Compound & Space group & Case & Theory & Result \\
\hline
Ga$_3$PSb$_2$ & C222$_1$ & - & B3LYP & computed band gap 1.2 eV \\
Cu$_4$Ga$_4$S$_3$Se$_5$ & P3m1 & - & DFT-LDA & volume 20 Å³/atom \\
ordered GeS$_{0.5}$Te$_{0.5}$ & Cm & +2.4% axial strain in the [100] direction & DFT (PBE) & computed band gap 0.6 eV \\
La3LuO6 & Pm & - & DFT (PBE) & computed smallest direct gap 4.069 eV \\